Simulation summary

With PET-OMat-S (machine-learned potential), we obtain for CuPt-type In0.5Ga0.5As (remark: without LO-TO splitting) a highest-frequency Γ mode without LO–TO splitting of 232 1/cm.
With PBE, we obtain for ordered AlP0.25As0.5Sb0.25 in Amm2, orthorhombic (remark: without LO-TO splitting) a highest-frequency Γ mode without LO–TO splitting of 379 1/cm.
With PBE, we obtain for CaSnO3 (calcium tin oxide) in Pm-3m, cubic (on the lattice of SrSnO3) (remark: without LO-TO splitting) a highest-frequency Γ mode without LO–TO splitting of 657 1/cm.
With PET-OMAD-S+D3(BJ) (machine-learned potential), we obtain for Hf2P2S in P-3m1, trigonal (remark: doubtful: it relaxed to a cell whose proportions differ from the given one's by over 8%; without LO-TO splitting) a highest-frequency Γ mode without LO–TO splitting of 328 1/cm.
With AM05, we obtain for CsF2IPb in P4/mmm, tetragonal (remark: without LO-TO splitting) a highest-frequency Γ mode without LO–TO splitting of 110 1/cm.
With PET-OMat-S (machine-learned potential), we obtain for NaZnHCl2 in Pmmm (remark: without LO-TO splitting) a highest-frequency Γ mode without LO–TO splitting of 1471 1/cm.
Calculations on intermetallic Au4InBi in R3, rhombohedral with PBEsol (remark: without LO-TO splitting) yield a highest-frequency Γ mode without LO–TO splitting of 185 1/cm.
With PBE+D3(BJ), we obtain for AsBGaSb in R3m, rhombohedral (remark: without LO-TO splitting) a highest-frequency Γ mode without LO–TO splitting of 607 1/cm.